Formula & Space group & System & Method & Remark & Result \\
\hline
Cu2SrBa3Si4O14 & Cm & - & GGA-PBEsol & doubtful & hole conductivity effective mass (directional harmonic mean) 2.561 m₀ \\
SnAg4Au4(110) surface & I4/mmm & 18.9 Å thick film & r²SCAN & - & calculated bandgap energy 0.0 eV \\
Y4BSe3 & Cmmm & - & PET-OMat-S (machine-learned potential) & - & heat of formation -1.5 eV/atom \\
MgCoZn12 & C2/m & neutral Co-on-Zn antisite (site 2 of 4), 28-atom cell & GGA-PBEsol & - & density of states within about 0.4 eV of the Fermi energy 0.339 states/eV per atom \\
SnZnKCs & Ama2 & neutral tin vacancy defect (Vac_Sn), 32-atom host supercell & r2SCAN+rVV10 & - & calculated widest band gap in the vicinity of the Fermi level 0.522 eV; calculated HOMO-LUMO gap 0.196 eV \\
Mo3WSe5Te3 & Pm & neutral selenium vacancy defect (Vac_Se) (site 3 of 5), 24-atom host supercell & r2SCAN+rVV10 & - & average outward displacement of the defect's nearest neighbors -0.053 Å; max. displacement of host atoms 0.071 Å \\
AlCuRu4Mo2(11-20) surface & R-3m & 8.5 Å thick film & GGA-PBEsol & - & surface energy γ 2.8 J m-2 \\
CdBa2P2 & Ibam & - & PET-OMat-S (machine-learned potential) & - & cell volume per atom 31 Å^3/atom \\
Pt2SnTiSe8 & C2/m & neutral tin interstitial (Sn_i), pure-element reservoirs, 24-atom supercell & PET-OMat-S (machine-learned potential) & doubtful: it includes the strain energy of another functional's geometry & formation energy E_f 1.0 eV \\
Ga3ZnRh4La2 & P-4m2 & neutral gallium vacancy defect (Vac_Ga) (4-fold site), 30-atom host supercell & rev-vdW-DF2 & doubtful: the cell's symmetry or starting geometry may have kept it from a lower structure & density of states within about 0.4 eV of the Fermi energy 0.494 states/eV per atom \\
InLaO(100) surface & P4/nmm & 10.1 Å thick film & GAM & - & density of states within about 0.2 eV of the Fermi energy 0.292 states/eV per atom \\
Ba4Ta2O9 & P63/m & Bi substituting for Ta, 1 in 4 & r²SCAN & - & length of lattice vector a 6.136 Å; c-axis length 16.61 Å; average of the 3 shortest interatomic distances from the doping site 2.041 Å; relative change in volume per atom 1.706 % \\
strontium monofluorophosphate & P2_1/c & - & r²SCAN & doubtful & hole conductivity effective mass (directional harmonic mean) 6.584 m₀ \\
Sc3Se2S(001) surface & Immm & 22.8 Å thick film & r²SCAN & - & density of states within about 0.2 eV of the Fermi energy 0.493 states/eV per atom \\
GaCu2AgS4 & Pmn2_1 & neutral gallium vacancy defect (Vac_Ga), 32-atom host supercell & r²SCAN & - & average outward displacement of the defect's nearest neighbors -0.238 Å; max. displacement of host atoms 0.814 Å \\
AgNiCaGe & P4/nmm & gallium-on-germanium substitution (Ga_Ge), 1 in every 8 substituted & r2SCAN+SOC & doubtful: it includes the strain energy of another functional's geometry & substitutional energy 0.3 eV \\
Nb4AgCu3O12 & P1 & - & SevenNet-0 (machine-learned potential) & - & B0 149 GPa \\
Cd2Rb2SSe2(110) surface & C2/m & 8.1 Å thick film & r2SCAN+D3(BJ)-ATM & - & ionization potential 4.4 eV \\
ordered InSe0.5S0.5 & Imm2 & two-dimensional structure, layer count 1 & PBEsol+D3(BJ) & - & electron affinity χ 4.3 eV \\
Cu6Ag & R-3 & neutral copper antisite on the silver site (Cu_Ag), 28-atom host supercell & LDA & - & density of states within about 0.4 eV of the Fermi energy 0.297 states/eV per atom \\
Ti5IrGa2 & I4/mmm & - & HSE06 & - & density of states within about 0.4 eV of the Fermi energy 0.498 states/eV per atom \\
Sb2STe2 & R-3m & two-dimensional structure, layer count 1 & TM & - & ionization potential 4.9 eV \\
PtIrW2 & P4/mmm & neutral boron interstitial defect (B_i), 36-atom host supercell & HSE06 & - & density of states within about 0.4 eV of the Fermi energy 0.451 states/eV per atom \\
Co6LiGe6(10-11) surface & P6/mmm & 11.2 Å thick film & HSE06 & - & density of states within about 0.2 eV of the Fermi energy 0.306 states/eV per atom \\